First-principles data

Crystal; Symmetry; Method; Result
C6H5N3O2; P2_12_12_1, no. 19; r2SCAN+SOC; "spin-splitting energy ΔE (VB) 0.00 meV; spin splitting Δ_CB 0.00 meV"
Sn3O2F2; Pnma; r2SCAN+SOC; "spin-splitting energy ΔE (VB) 0.00 meV; spin-splitting coefficient α_VB 0.00 eV Å; spin splitting Δ_CB 0.00 meV; k-linear conduction-band spin-splitting coefficient 0.00 eV Å"
Tl2SeS4; C2/m, no. 12; r2SCAN+SOC; "spin-splitting energy ΔE (VB) 0.00 meV; spin-splitting coefficient α_VB 0.00 eV Å; spin splitting Δ_CB 0.00 meV; k-linear conduction-band spin-splitting coefficient 0.00 eV Å"
K4PtP2S8; P-1; r2SCAN+SOC; "spin-splitting energy ΔE (VB) 0.00 meV; spin-splitting coefficient α_VB 0.00 eV Å; spin splitting Δ_CB 0.00 meV; k-linear conduction-band spin-splitting coefficient 0.00 eV Å"
PdSi3P4; I-42m; r2SCAN+SOC; "spin-splitting energy ΔE (VB) 0.00 meV; spin splitting Δ_CB 0.00 meV; k-linear conduction-band spin-splitting coefficient 0.09 eV Å"
Na3ThBr7; Cm, no. 8; r2SCAN+SOC; "spin-splitting energy ΔE (VB) 0.00 meV; spin-splitting coefficient α_VB 0.06 eV Å; spin splitting Δ_CB 8 meV"
high-pressure Ama2 lithium borohydride; -; r2SCAN+SOC; "spin-splitting energy ΔE (VB) 0.00 meV; spin splitting Δ_CB 0.00 meV"
Rb3GeS3; C2/m, no. 12; r2SCAN+SOC; "spin-splitting energy ΔE (VB) 0.00 meV; spin-splitting coefficient α_VB 0.00 eV Å; spin splitting Δ_CB 0.00 meV; k-linear conduction-band spin-splitting coefficient 0.00 eV Å"
Zn3GeF8; Cm; r2SCAN+SOC; "spin-splitting energy ΔE (VB) 4 meV; spin splitting Δ_CB 0.00 meV"
PbLa2I2; P-3m1; r2SCAN+SOC; "spin-splitting energy ΔE (VB) 0.00 meV; spin-splitting coefficient α_VB 0.00 eV Å; spin splitting Δ_CB 0.00 meV; k-linear conduction-band spin-splitting coefficient 0.00 eV Å"
Cs3Hg2Br7; Cmmm, no. 65; r2SCAN+SOC; "spin-splitting energy ΔE (VB) 0.00 meV; spin-splitting coefficient α_VB 0.00 eV Å; spin splitting Δ_CB 0.00 meV; k-linear conduction-band spin-splitting coefficient 0.00 eV Å"
Cs2Cd2S3; C2/m; r2SCAN+SOC; "spin-splitting energy ΔE (VB) 0.00 meV; spin-splitting coefficient α_VB 0.00 eV Å; spin splitting Δ_CB 0.00 meV; k-linear conduction-band spin-splitting coefficient 0.00 eV Å"